Computed values

According to B3LYP-D4/C-PCM, the fourth intermediate in the aqueous cleavage of the Si-N bond of Si(NH2)2(OH)-NHSiH3 (a cluster model of silicon nitride) by water (4 further explicit waters, in pure water, associative path; at this point: adduct) has a Si–N(leaving group) distance of 2.044 Å. According to rev-vdW-DF2, RhCl(CO) adsorbed on Si-terminated MnP-type RhSi(011) (axes b < a < c) precovered with 15.2 Si per nm² (in-plane cell area 1.58 nm²) (remark: this method missed its lab check on clean surfaces; an adsorbed state may be short-lived) has a formation energy referenced to solid Rh and gas-phase CH4, H2O, HCl and H2 of -0.14 eV. According to PBEsol on r2SCAN+rVV10 geometries, a vacuum-separated Hf0.5Zr0.5O2 (-111) slab containing 6 cation layers and constructed from the monoclinic structure (space group P21/c) (Hf/Zr planar ordering, bare, 2 Sc_Hf and 1 V_O per 44 Å² cell, dopants in the central layers) (remark: not checked against measurements) has a Sc solution energy with bixbyite Sc2O3 as source and monoclinic HfO2 as sink of 0.704 eV per Sc and a magnitude of the dopant-induced change in the vacuum potential step across the slab of 0.15 eV. At the RPBE on r2SCAN geometries level, Cd migration by the vacancy mechanism in NiAl [Pm-3m] (on Ni's site, paired with a vacancy of Ni, rich limits set by the pure elements or spontaneous vacancies, ignoring other compounds) (remark: the same calculation in r2SCAN missed its lab check; an upper bound; diffusion in real samples may be far faster) shows an activation energy of diffusion with equilibrium vacancies, Ni-rich of 3.33 eV and an activation energy of diffusion with equilibrium vacancies, Al-rich of 2.28 eV. According to HSE06 hybrid DFT, S at an O vacancy near the interface of a HfO2/SiO2 stack on Si(001) (0.1 Å deep in a-SiO2 from interface 1 (top (001) surface of Si)) (remark: one site in one model; the defect moves or rebonds away from this site; this method missed its lab check) has an isotropic part of the 29Si hyperfine tensor at the atom with the largest spin, charge state +1 of -553.6 MHz. According to r2SCAN ΔSCF on r2SCAN+rVV10 geometries, an S atom (in HNiS; bonded to H and Ni; accepting an H bond from O) of the adsorbed product of the step O-Ni(C5H5)* + H2S → O-Ni(SH)* + CpH (earlier: NiCp2 binds at O-H and loses Cp as CpH) on hydroxylated α-cristobalite SiO2(101) (single silanols, 4.9 OH/nm²) (coverage 0.61 × 10¹⁴ cm⁻²) (remark: its lab check passed, but had no case like this; the product may have lower forms) has a S 2p3/2 core-level binding energy (CLBE, from the surface's pre-adsorption vacuum level, aligned to one measured peak) of 168.57 eV. According to optB88-vdW//rev-vdW-DF2, Al(N(CH3)2)2F adsorbed on Al-terminated D023-ZrAl3(110) (remark: the same calculation in rev-vdW-DF2 missed its lab check) has an adsorption energy (negative values indicate binding) of -3.11 eV and a formation energy referenced to solid Al and gas-phase CH4, NH3, HF and H2 of -1.48 eV. At the LAK on r2SCAN geometries level, an O atom (bonded to 4 Zn; 3.28 Å from the defect) at interstitial H (charge -1; as H on metal; nearest metals Zn at 1.7 Å, In at 1.9 Å, Zn at 2.7 Å, Zn at 2.8 Å and Zn at 3.0 Å) in amorphous indium zinc oxide with an atomic In:Zn ratio of 1:5 (remark: such values missed their lab check; a learned potential made the glass; usually not the lowest form at this charge; includes a lasting rearrangement of the glass) shows a ¹⁷O NMR quadrupolar coupling parameter C_Q of -2.17 MHz. At the DD-r2SCAN level, a vacancy of Te next to a vacancy of Zn in ZnTe [F-43m] (in its lowest form at each charge) (remark: not checked against measurements) shows a relaxation volume for q = -2, E_F at the VBM of -32.0 Å^3, a trace of the relaxation volume tensor for q = -2, E_F at the CBM of -65.8 Å^3, a minimum dE_f/dε over defect orientations for biaxial tensile strain in the (001) plane, q = -2, E_F at the VBM of 68 meV/%, a (dE_f/dε_∥)_max over orientations, (001) biaxial strain, tension positive, q = -2, E_F = E_VBM of 141 meV/%, a rate of change of the formation energy with uniaxial-stress tensile strain along [110], q = -2, Fermi energy at the valence band edge, lowest value over orientations of 29 meV/% and a maximum strain derivative of the defect formation energy over orientations, uniaxial tension along [110], charge state -2, Fermi level at the VBM of 103 meV/%. According to RPBE on r2SCAN geometries, vacancy-mediated migration of bismuth in TiTaN2 [I4_1/amd] (atomically ordered alloy, impurity substituting for nitrogen and paired with a vacant nitrogen site) (remark: not checked against measurements) has a solute–vacancy binding energy (positive = attractive) of 0.82 eV. At the RPBE + harmonic transition-state theory on rescaled r2SCAN geometries and vibrations level, migration of the fluorine interstitial in Ti2CN [I4_1/amd] (kick-out configuration with F in place of N at the energy minimum, transport along the fastest axis [001], HF/H2 atmosphere with 1 bar of each gas, hypothetical dilute solution with no compound forming) (remark: not checked against measurements; the lowest interstitial has a host atom off its site, which may take a high barrier to reach; in the undisturbed crystal it would dissolve less, bind to vacancies much more strongly and perhaps move faster; reaching this path from the most stable site may cost more) shows a base-10 logarithm of the permeability in atoms per meter per second at 100 °C of -65.1, a base-10 logarithm of the permeability in atoms per meter per second at 400 °C of -28.3 and a base-10 logarithm of the permeability in atoms per meter per second at 800 °C of -11.2. At the r2SCAN+rVV10//rev-vdW-DF2 level, the reaction NiCp(NO)* → Ni(NO)* + (Cp)* on Si-terminated NiSi2(111) precovered with 7.8 H per nm² (1.15 nm² cell) (remark: the same calculation in rev-vdW-DF2 missed its lab check on clean surfaces' barriers; the layer rearranges into a higher form than its reference, and a lower one may exist; the path may rise further; only an estimate, as no saddle converged) shows a forward barrier E_a,fwd, referenced to the adsorbed reactant of 1.47 eV and a transition-state level on the energy profile, with the gas-phase reactant as zero of 0.78 eV. According to r2SCAN+rVV10//rev-vdW-DF2, the reaction Al(CH3CH(CH2)CH3)2(dmap)* → Al(CH3CH(CH2)CH3)(dmap)* + CH3CH(CH2)CH3* on Al/Cu-terminated θ-CuAl2(101) (dmap: 1-dimethylamino-2-propoxide) (remark: the same calculation in rev-vdW-DF2 missed its lab check) has a forward barrier E_a,fwd, referenced to the adsorbed reactant of 0.83 eV and a transition-state level on the energy profile, with the gas-phase reactant as zero of -1.07 eV. According to r2SCAN meta-GGA, Ag on Zn's site in wurtzite ZnO [P63mc] (charge -1) has a d(Ag–O) to the closest O atom of 2.28 Å and a distance from Ag to each of its 2nd to 4th closest O neighbours of 2.30 Å. According to r2SCAN meta-GGA, P on Si's site next to a vacancy of O in HfSiO4 [I41/amd] (charge -3, atom: O with 1 P at 1.71 Å and 2 Hf at 2.14 to 2.31 Å, 1.5 Å from the defect) has a net Bader charge on O in the ground state of -1.39 e and a Bader charge difference Δq of O (defective minus pristine crystal) of 0.09 e. At the HSE06 hybrid DFT level, near-interface N vacancy in Si3N4/GaN(1-100) (z = 0.5 Å into GaN, with z = 0 at interface 2, site surrounded by 3 Ga and 1 Si nearest neighbours) (remark: one site in one model) shows a total spin moment in charge state -1 of 0.00 μ_B and a shortest distance between neighboring atoms across the vacancy, Si-Ga, charge state -1 of 2.70 Å. According to HSE06-D3(BJ)//r2SCAN+rVV10, the reaction Ga* + 3 F* + SiBr4(g) → Ga vacancy + GaF2Br(g) + SiFBr3(g) at a top Ga atom (originally bonded to 5 F) on GaF3(01-12) at its fivefold site (2.01 nm² cell) (remark: r2SCAN+rVV10 missed its lab check on which materials etch) has an overall reaction energy per removed atom of 3.19 eV. At the PBEsol on HSE06 geometries level, vanadium on the silicon site neighboring interstitial hydrogen in 4H-SiC (4H polytype, charge 0, spin 1, on the quasi-cubic site of Si, about Cs symmetry, nucleus: H with 1 C at 1.11 Å and 1 V at 1.74 Å, part of the defect, 1.74 Å from the atom with the most spin) shows an isotropic ¹H HFCC a_iso of -1.45 MHz, an axial component b of the ¹H hyperfine tensor (with A∥ = a + 2b) of 13.3 MHz and a spin-up minus spin-down electron count in the atom's Voronoi cell of 0.097 electrons. According to HISS, interstitial iron (Fe_i) in monoclinic HfO2 [P2_1/c] (total spin moment of 3 μB in the +3 charge state and 4 μB in the +2 charge state) (remark: a lower electronic state was found; the host also self-traps holes; such values missed their lab check) has an E_em^vert (h⁺ capture, initial q = +2) of 0.67 eV and a vertical hole photoionization energy of the defect in charge state +3 of 3.66 eV. At the r2SCAN ΔSCF level, a Zn atom (neighbours O at 1.84, 1.85 and 1.98 Å; nearest metal In at 3.07 Å; 3.83 Å from the defect) at an O vacancy (charge +2; the missing O was bonded to 1 In and 2 Ga; nearest metals Ga at 2.1 Å, In at 2.1 Å, Ga at 2.6 Å, Ga at 3.0 Å and In at 3.5 Å) in amorphous indium gallium zinc oxide with an atomic ratio of In:Ga:Zn = 1:4:1 (remark: not checked against measurements; a learned potential made the glass; without the cell's charged background, about 0.2 eV higher per unit of positive charge) shows a ΔE_B(Zn 2p) with respect to the pristine-film Zn average of 0.69 eV. At the ωB97M-V/C-PCM//B3LYP-D4 level, the cleavage of the Si-N bond in SiF3-NHSiH3 (a Si3N4 model cluster) by aqueous F⁻ (extra explicit waters: 4, etchant: 1 M, mechanism: associative) (remark: this method missed its lab check; the change with temperature is unreliable; ωB97M-V's Si-N barriers are far below those from measured etch rates) shows a log10 k (Eyring, per bond, k in s⁻¹, 80 °C, 1 M etchant) of 6.5. At the HSE06 on r2SCAN geometries level, an O atom (bonded to 3 In at 2.08 to 2.18 Å) in amorphous indium zinc oxide with an atomic In:Zn ratio of 2:1 (defect-free quenched configuration #4) (remark: such values missed their lab check; a learned potential made the glass) shows a ¹⁷O NMR quadrupolar coupling parameter C_Q of 4.71 MHz. At the DD-RSH-CAM level, rhenium on the gallium site (Re_Ga) in CuAu-ordered GaAlAs2 [P-4m2] (ordered alloy) (remark: spin-orbit coupling matters here, and is left out; less sure for a partly filled d or f shell; a charge may not be stable) shows a (+/2+) defect level above the top of the valence band of 0.12 eV and a (+/2+) defect level below the bottom of the conduction band of 1.89 eV. At the RPBE//rev-vdW-DF2 level, the reaction cyclo[C(CH3)(Si)CHCHCHCH]* → (MeCp)* + Si* on Si-terminated ZrSi2(021) (axes c < a < b) shows a forward barrier E_a,fwd, referenced to the adsorbed reactant of 0.42 eV. According to HSE06 hybrid DFT, gallium on the magnesium site (Ga_Mg) in MgO (charge 0, spin 1/2, about Oh symmetry, nucleus: Mg with 6 O at 2.10 to 2.11 Å, 2.99 Å from the atom with the most spin, mean of 12 alike) (remark: this charge is never the stable one; the isotropic part lacks core polarization) has a principal value of A(²⁵Mg) with the lowest magnitude of -0.75 MHz, a ²⁵Mg HFC principal component A_ii (middle in magnitude) of -0.80 MHz and a ²⁵Mg HFC principal component A_ii (largest in magnitude) of -1.04 MHz. According to r2SCAN+rVV10, Ge(100)-(2×1) slab, one OH plus one H per dimer, every OH on the same row side, after Cl substitution of 1.6 OH per square nanometre (surface area of 1.28 nm² per cell) (remark: from a provisional projection) has a mean ICOHP per Cl–Ge bond, added Cl with 1 Ge neighbours of -6.04 eV and a mean ICOBI per Cl–Ge bond, added Cl with 1 Ge neighbors of 0.85. At the LAK on r2SCAN geometries level, an O atom (bonded to 1 In, 1 Ga and 2 Zn; 2.82 Å from the defect) at an O vacancy with one H 2.1 Å away (charge -1; as H on metal; the missing O was bonded to 1 Ga and 2 Zn; the metals nearest to the vacant site are Ga at 1.5 Å, Zn at 1.6 Å, Zn at 1.9 Å, Ga at 3.3 Å and Zn at 3.4 Å) in amorphous indium gallium zinc oxide with an atomic ratio of In:Ga:Zn = 1:1:4 (remark: such values missed their lab check; a learned potential made the glass; it may ionize in a larger cell; metals trap two of the electrons, and in HSE06 such forms are almost never as stable as charge +1) shows a ¹⁷O NMR quadrupolar coupling parameter C_Q of 3.19 MHz. According to RPBE, an isolated Co adatom on Ti(0001) (remark: the same calculation in r2SCAN+rVV10 missed its lab check on barriers; the adatom is metastable, as it's lower once it enters or rearranges the surface; functionals disagree on its spin) has an adatom–surface atom exchange barrier, E_ex of 1.333 eV. According to TASK on r2SCAN+rVV10 geometries, a wurtzite-type AlN(0001) capacitor with Ti-terminated TiN(111) electrodes at zero bias (8 cation planes thick, rock-salt TiN strained to fit the film, abrupt single-domain model, with 1 N added for each outermost cation at its top interface, polarized away from the top interface) (remark: not checked against measurements; an electrode reconstructed) has an out-of-plane electric field in the film (negative when opposite to the polarization) of -7.1 MV/cm. According to RPBE, adsorbed Zn cluster of size n = 5 on Ag(111) (lowest-energy isomer identified, without surface reaction) (remark: the same calculation in r2SCAN+rVV10 missed its lab check) has an energy per atom to break the cluster up completely into isolated adatoms on the surface of 0.17 eV, an energy cost of splitting off one atom as an isolated adatom of 0.34 eV, a formation energy per atom with respect to bulk metal of 0.22 eV, a cluster binding energy per atom with respect to atoms in vacuum (> 0 if bound) of 0.52 eV and a fragmentation energy, N → 3 + 2 atoms, both fragments adsorbed of 0.38 eV. According to RPBE//rev-vdW-DF2, CF dissociation (CF* → C* + F*) on Ru(0001) with atomic carbon preadsorbed at 3.9 nm⁻² (in-plane cell area 1.02 nm²) (remark: not checked against measurements; the layer rearranges into a higher form than its reference, and a lower one may exist; the search may have missed a lower arrangement of the layer) has a reaction energy for separately adsorbed reactants and products of 0.52 eV. At the TASK on r2SCAN geometries level, Cd-doped cubic BN (F-43m) with 1.56% of the B sites substituted (1.3×10²¹ cm⁻³) (periodic dopants in charge state q = 0, undoped lattice parameters from r2SCAN, w/o SOC) (remark: not checked against measurements) shows a theoretical undoped host band gap of 5.445 eV.